Task: estimate the rev-vdW-DF2 result for the reaction MoHCp(CO)2* → MoCp(CO)2* + H* on Mo(110) (remark: this method missed its lab check).
Answer: activation energy from the adsorbed reactant 0.06 eV

Q: What does optB88-vdW//rev-vdW-DF2 give for the cyclo[C(CH2CH3)(SiI)CHCHCHCH](ad) → C2H5C5H4(ad) + SiI(ad) step on the Si termination of IrSi(011) (unit cell with b < a < c) (remark: the same calculation in rev-vdW-DF2 missed its lab check)?
A: The activation energy from the adsorbed reactant is 1.07 eV.

Q: What does r2SCAN+rVV10//rev-vdW-DF2 give for CH3NH2* dissociation to CH3NH* + H* at the (110) surface of tungsten (remark: the same calculation in rev-vdW-DF2 missed its lab check)?
A: The activation energy from the adsorbed reactant is 0.85 eV and the transition-state energy referenced to the vapour-phase reactant is -0.68 eV.

Task: estimate the r2SCAN+rVV10//rev-vdW-DF2 result for scission of chemisorbed COH into adsorbed CO and adsorbed H on CsCl-type RuSi(110) with Ru/Si termination (remark: the same calculation in rev-vdW-DF2 missed its lab check).
Answer: activation energy from the adsorbed reactant 0.82 eV

Q: What does RPBE//rev-vdW-DF2 give for the reaction CH3CH2C(O)CHCHCHCH* → CH3CH2C(O)CHCHCHC* + H* on Ru(0001)?
A: The activation energy from the adsorbed reactant is 0.40 eV.

Task: estimate the rev-vdW-DF2 result for the reaction N2H4* → NH2NH* + H* on Mo/N-terminated β-Mo2N(001) (remark: this method missed its lab check).
Answer: activation energy from the adsorbed reactant 0.57 eV and transition-state energy referenced to the vapour-phase reactant -1.24 eV

Task: estimate the rev-vdW-DF2 result for the dissociation of AlH(hfac)* into AlH* and hfac* on Rh(111) (hfac: hexafluoroacetylacetonate) (remark: this method missed its lab check; only an estimate, as no saddle converged).
Answer: activation energy from the adsorbed reactant 1.66 eV

Q: What does rev-vdW-DF2 give for SiCl3N(CH3)2(ads) → SiCl2N(CH3)2(ads) + Cl(ads) on CoSi(100) with mixed Co/Si termination (remark: this method missed its lab check; an adsorbed state has a lower form, perhaps behind a barrier; DFT didn't follow the whole path)?
A: The activation energy from the adsorbed reactant is 0.23 eV.

Task: estimate the r2SCAN+rVV10//rev-vdW-DF2 result for CH3N(CH3)CH2C(CH3)O(ads) → CH3CCH2N(CH3)CH3(ads) + O(ads) on NiAl(110) with mixed Al/Ni termination (remark: the same calculation in rev-vdW-DF2 missed its lab check).
Answer: activation energy from the adsorbed reactant 0.58 eV and transition-state energy referenced to the vapour-phase reactant -1.19 eV

Task: estimate the optB88-vdW//rev-vdW-DF2 result for IrO3* dissociation to IrO2* + O* at the (111) surface of iridium (remark: the same calculation in rev-vdW-DF2 missed its lab check).
Answer: activation energy from the adsorbed reactant 0.32 eV

Task: estimate the RPBE//rev-vdW-DF2 result for loss of one H atom from adsorbed CH3OH to the surface, forming CH3O* and H*, on Al-terminated Al3Ta(110).
Answer: activation energy from the adsorbed reactant 0.59 eV and transition-state energy referenced to the vapour-phase reactant 0.30 eV

Q: What does optB88-vdW//rev-vdW-DF2 give for loss of one Cl atom from adsorbed SiClF to the surface, forming SiF* and Cl*, on Si-terminated NiSi2(111) (remark: the same calculation in rev-vdW-DF2 missed its lab check)?
A: The activation energy from the adsorbed reactant is 0.29 eV.